Task: estimate the r2SCAN result for an O vacancy in amorphous InGaZnO4 (cooled at 3 K/ps) (168-atom sample no. 5, Fermi level at the conduction band minimum, against ½O2) (remark: a learned potential made the glass; not checked against measurements).
Answer: min. E$_f$ over sites (charge state +2) 1.96 eV

Q: What does HISS give for H_i defect in amorphous Ga-Zn oxide, cation ratio Ga:Zn = 1:2 (Δμ = 0 relative to ½H$_2$, E$_F$ = CBM, sample 3 with 156 atoms) (remark: a learned potential made the glass; not checked against measurements; includes a lasting rearrangement of the glass)?
A: The minimum E$_{form}$ over sites (q = -1, hydroxyl next to 2 trapped electrons) is 0.05 eV.

Q: What does HSE06 give for H_i defect in amorphous In-Zn oxide, cation ratio In:Zn = 1:3 (Δμ = 0 relative to ½H$_2$, E$_F$ = CBM, sample 4 with 153 atoms) (remark: a learned potential made the glass; not checked against measurements; includes a lasting rearrangement of the glass)?
A: The minimum E$_{form}$ over sites (q = -1, hydroxyl next to 2 trapped electrons) is 1.04 eV.

Task: estimate the HSE06 result for H interstitial in 2:1:1 (In:Ga:Zn) amorphous In-Ga-Zn oxide (Δμ = 0 relative to ½H$_2$, E$_F$ = CBM, sample 3 with 171 atoms) (remark: a learned potential made the glass; not checked against measurements).
Answer: min. E$_f$ over sites (charge state +1) -1.36 eV, most-stable-site formation energy (charge -1, only hydridic H counted at -1) 0.82 eV and minimum E$_{form}$ over sites (q = -1, hydroxyl next to 2 trapped electrons) 0.41 eV

Task: estimate the DD-PBE0 result for H interstitial in 3:1:1 (In:Ga:Zn) amorphous In-Ga-Zn oxide (Δμ = 0 relative to ½H$_2$, E$_F$ = CBM, sample 6 with 168 atoms) (remark: a learned potential made the glass; not checked against measurements).
Answer: min. E$_f$ over sites (charge state +1) -0.89 eV, most-stable-site formation energy (charge -1, only hydridic H counted at -1) 0.75 eV and minimum E$_{form}$ over sites (q = -1, hydroxyl next to 2 trapped electrons) -0.32 eV

Task: estimate the HISS result for H_i defect in amorphous Ga-Zn oxide, cation ratio Ga:Zn = 1:5 (Δμ = 0 relative to ½H$_2$, E$_F$ = CBM, sample 1 with 150 atoms) (remark: a learned potential made the glass; not checked against measurements).
Answer: min. E$_f$ over sites (charge state +1) -0.57 eV and most-stable-site formation energy (charge -1, only hydridic H counted at -1) -0.41 eV

Task: estimate the HSE06 result for oxygen vacancy in amorphous indium–gallium–zinc oxide (In:Ga:Zn atomic ratio 5:1:3) (Δμ = 0 relative to ½O$_2$, E$_F$ = CBM, sample 6 with 168 atoms) (remark: a learned potential made the glass; not checked against measurements).
Answer: min. E$_f$ over sites (charge state +2) 1.27 eV and min. E$_f$ over sites (charge state 0) 2.51 eV

Q: What does r2SCAN give for an O vacancy in amorphous In-Ga-Zn oxide (In:Ga:Zn = 10:1:1) (177-atom sample no. 7, Fermi level at the conduction band minimum, against ½O2) (remark: a learned potential made the glass; not checked against measurements)?
A: The min. E$_f$ over sites (charge state +2) is 1.13 eV and the min. E$_f$ over sites (charge state 0) is 2.52 eV.

Q: What does HISS give for H_i defect in amorphous In-Zn oxide, cation ratio In:Zn = 1:1 (Δμ = 0 relative to ½H$_2$, E$_F$ = CBM, sample 4 with 162 atoms) (remark: a learned potential made the glass; not checked against measurements; includes a lasting rearrangement of the glass)?
A: The minimum E$_{form}$ over sites (q = -1, hydroxyl next to 2 trapped electrons) is -0.44 eV.

Task: estimate the r2SCAN result for interstitial hydrogen in amorphous Ga$_2$O$_3$ (Δμ = 0 relative to ½H$_2$, E$_F$ = CBM, sample 5 with 180 atoms) (remark: a learned potential made the glass; not checked against measurements).
Answer: min. E$_f$ over sites (charge state +1) -0.44 eV and most-stable-site formation energy (charge -1, only hydridic H counted at -1) 0.29 eV

Task: estimate the HISS result for oxygen vacancy in amorphous indium–gallium–zinc oxide (In:Ga:Zn atomic ratio 1:3:6) (Δμ = 0 relative to ½O$_2$, E$_F$ = CBM, sample 4 with 154 atoms) (remark: a learned potential made the glass; not checked against measurements; corrected for the glass's own relaxation).
Answer: min. E$_f$ over sites (charge state +2) 3.80 eV

Task: estimate the HISS result for oxygen vacancy in amorphous indium–gallium–zinc oxide (In:Ga:Zn atomic ratio 1:3:2) (Δμ = 0 relative to ½O$_2$, E$_F$ = CBM, sample 1 with 168 atoms) (remark: a learned potential made the glass; not checked against measurements).
Answer: min. E$_f$ over sites (charge state 0) 3.29 eV